Calculated properties

formula & symmetry & system & functional & result \\
\hline
Pd$_2$InSn & Pmmm & - & r2SCAN & volume 18.5 Å³/atom \\
Ba$_2$TlPCl$_2$ & P$\bar{6}$m2 & - & LDA & calculated smallest direct gap 0.574 eV \\
MoCu & Pmma & at the lattice parameters of MoIr & r2SCAN & mean distance to the nearest neighbour 2.639 Å; mean distance from the Cu site to its 12 nearest neighbours 2.750 Å \\
TiSiP & P4/nmm & under uniaxial strain of +0.5% in the [110] direction & PBEsol+DMFT & calculated band gap 0.00 eV \\